Computed values

| formula | case | theory | remark | result |
|---|---|---|---|---|
| clean monoclinic HfO2(001) | ordered monolayer of the carboxylic acid C13H23F3O2 (R-COOH → RCOO* + H*, R = 12,12,12-trifluorododecyl, H* on a surface anion) | optB88-vdW on rev-vdW-DF2 geometries | not checked against measurements; the surface may rebuild to a lower form; a small difference, which magnifies errors; at one density or more, includes a rearrangement of the surface | grafting energy per additional molecule between grafting densities of 2.53 and 3.79 nm⁻² (negative = favourable) -3.9 eV |
| clean monoclinic ZrO2(001) | ordered monolayer of the thiol C4H10S (R-SH → RS* + H*, R = butyl, H* on a surface anion) | rev-vdW-DF2 | not checked against measurements; the surface may rebuild to a lower form; a small difference, which magnifies errors | grafting energy per additional molecule between grafting densities of 2.48 and 3.73 nm⁻² (negative = favourable) -1.4 eV |
| clean Rh(111) | ordered monolayer of the phosphonic acid C11H25O3P (R-PO(OH)2 → RPO3H* + ½ H2, R = undecyl) | rev-vdW-DF2 | not checked against measurements; a small difference, which magnifies errors | grafting energy per additional molecule between grafting densities of 3.22 and 4.02 nm⁻² (negative = favourable) -2.5 eV; grafting energy per additional molecule between grafting densities of 4.02 and 4.60 nm⁻² (negative = favourable) -2.3 eV |
| bare wurtzite ZnO(10-10) | ordered monolayer of the sulfonic acid C6H6O3S (R-SO3H → RSO3* + H*, R = phenyl, H* on a surface anion) | r2SCAN+rVV10 on rev-vdW-DF2 geometries | not checked against measurements; a small difference, which magnifies errors | grafting energy per additional molecule between grafting densities of 2.39 and 2.98 nm⁻² (negative = favourable) -2.9 eV; grafting energy per additional molecule between grafting densities of 2.98 and 3.98 nm⁻² (negative = favourable) -2.2 eV |
| bare rutile GeO2(110) | ordered monolayer of the amine C18H39N (R-NH2 → RNH2*, R = octadecyl) | rev-vdW-DF2 | not checked against measurements; sensitive to the slab's thickness; a small difference, which magnifies errors; at one density or more, not every molecule is bonded to the surface | grafting energy per additional molecule between grafting densities of 3.74 and 4.20 nm⁻² (negative = favourable) -1.8 eV |
| bare rutile SnO2(110) | ordered monolayer of the phosphonic acid C10H6F17O3P (R-PO(OH)2 → RPO3H* + H*, R = 1H,1H,2H,2H-perfluorodecyl, H* on a surface anion) | r2SCAN+rVV10 on rev-vdW-DF2 geometries | not checked against measurements; sensitive to the slab's thickness; a small difference, which magnifies errors; at one density or more, a proton has passed between the heads, so the equation gives their average form; at one density or more, protons moved, so the layer isn't quite the equation's product | grafting energy per additional molecule between grafting densities of 2.33 and 3.11 nm⁻² (negative = favourable) -2.1 eV |
| hydroxylated α-Al2O3(1-102), with 4.1 terminal OH and 4.1 bridging OH per nm² | ordered monolayer of the aminosilane C22H49NSi (O-H* + R-SiMe2(NMe2) → O-SiMe2R* + HNMe2, R = octadecyl) | r2SCAN+rVV10 on rev-vdW-DF2 geometries | not checked against measurements; a small difference, which magnifies errors | grafting energy per additional molecule between grafting densities of 2.05 and 2.74 nm⁻² (negative = favourable) -1.4 eV |
| uncoated beta-Ga2O3(010) | ordered monolayer of the carboxylic acid C11H5F17O2 (R-COOH → RCOO* + H*, R = 1H,1H,2H,2H-perfluorodecyl, H* on a surface anion) | optB88-vdW on rev-vdW-DF2 geometries | not checked against measurements; the uncoated surface has a lower, rebuilt form; a small difference, which magnifies errors | grafting energy per additional molecule between grafting densities of 1.46 and 2.91 nm⁻² (negative = favourable) -3.2 eV |
| bare Cu(110) | ordered monolayer of the thiol C12H26S (R-SH → RS* + ½ H2, R = dodecyl) | r2SCAN+rVV10 on rev-vdW-DF2 geometries | not checked against measurements; without the metal adatoms that real thiolates bind; a thicker slab binds a little more weakly; a small difference, which magnifies errors | grafting energy per additional molecule between grafting densities of 3.72 and 4.46 nm⁻² (negative = favourable) -3.2 eV; grafting energy per additional molecule between grafting densities of 4.46 and 5.58 nm⁻² (negative = favourable) -2.5 eV |
| clean ZrN(100) | ordered monolayer of the amine C8H19N (R-NH2 → RNH2*, R = octyl) | r2SCAN+rVV10 on rev-vdW-DF2 geometries | not checked against measurements; a small difference, which magnifies errors | grafting energy per additional molecule between grafting densities of 3.18 and 3.82 nm⁻² (negative = favourable) -1.5 eV; grafting energy per additional molecule between grafting densities of 3.82 and 4.77 nm⁻² (negative = favourable) -1.3 eV |
| bare rutile TiO2(110) | ordered monolayer of the thiol C11H24S (R-SH → RS* + H*, R = undecyl, H* on a surface anion) | BEEF-vdW on rev-vdW-DF2 geometries | not checked against measurements; sensitive to the slab's thickness; a small difference, which magnifies errors; at one density or more, protons moved, so the layer isn't quite the equation's product | grafting energy per additional molecule between grafting densities of 2.61 and 3.49 nm⁻² (negative = favourable) -0.3 eV |
| clean RuO2(110) | ordered monolayer of the sulfonic acid C12H26O3S (R-SO3H → RSO3* + H*, R = dodecyl, H* on a surface anion) | r2SCAN+rVV10 on rev-vdW-DF2 geometries | not checked against measurements; r2SCAN+rVV10's magnetism here may be an artefact; a small difference, which magnifies errors; at one density or more, not every molecule is bonded to the surface; at one density or more, protons moved, so the layer isn't quite the equation's product; at one density or more, without spin, though the layer may be magnetic | grafting energy per additional molecule between grafting densities of 3.40 and 5.10 nm⁻² (negative = favourable) -1.8 eV |